* aluminum nitride (AlN) [P6_3mc], ordered alloy formed by replacing 1 out of every 2 Al atoms with Y, wurtzite structure, neutral AlYN2 cell of symmetry P3m1, Y fills whole (0001) planes, in shear on (10-10) along [-12-10], other stresses relaxed: RPBE τ_true at shear strain γ = 1.4% 0.69 GPa, τ_true at shear strain γ = 3.5% 1.71 GPa, τ_true at shear strain γ = 7% 3.21 GPa, τ_true at shear strain γ = 10.5% 4.34 GPa, τ_true at shear strain γ = 12.2% 4.71 GPa, τ_true at shear strain γ = 14% 4.93 GPa
* Si [Fd-3m], under a constant hydrostatic pressure of 8 GPa, in shear on (111) along [11-2], other stresses relaxed, stress and strain counted from the hydrostatic state: GGA-PBEsol τ_true at shear strain γ = 1.4% 0.73 GPa, τ_true at shear strain γ = 3.5% 1.74 GPa, τ_true at shear strain γ = 7% 3.11 GPa, τ_true at shear strain γ = 10.5% 4.07 GPa, τ_true at shear strain γ = 14% 4.69 GPa, τ_true at shear strain γ = 17.5% 5.12 GPa
* indium(III) phosphide (InP) [F-43m], ordered alloy formed by replacing 1 out of every 8 In atoms with C, neutral In7CP8 cell of symmetry F-43m, in shear on (111) along [11-2], other stresses relaxed: r²SCAN τ_true at shear strain γ = 1.4% 0.31 GPa, τ_true at shear strain γ = 3.5% 0.75 GPa, τ_true at shear strain γ = 7% 1.40 GPa, τ_true at shear strain γ = 10.5% 1.93 GPa, τ_true at shear strain γ = 14% 2.36 GPa, τ_true at shear strain γ = 17.5% 2.65 GPa
* hexagonal gallium(III) nitride (GaN) [P6_3mc], wurtzite structure, in shear on (10-10) along [-12-10], other stresses relaxed: GGA-PBEsol τ_true at shear strain γ = 21% 17.8 GPa, τ_true at shear strain γ = 24.5% 18.9 GPa, τ_true at shear strain γ = 28% 19.2 GPa, τ_true at shear strain γ = 31.5% 18.5 GPa